Calculated properties

[r²SCAN+rVV10] Ag6ClF2 [P-3m1]: volume per atom = 16.0 Å³/atom